First-principles data

PtIrMoW (Pmm2), -1% axial strain in the [001] direction / MACE-MPA-0 (machine-learned potential) / strain energy per atom: 2.307 meV/atom / uniaxial stress (tension positive): -4.934 GPa
alpha-MgCl2 / HSE06@PBE / calculated band gap: 7.0 eV; vs measured: band gap = 9.2 eV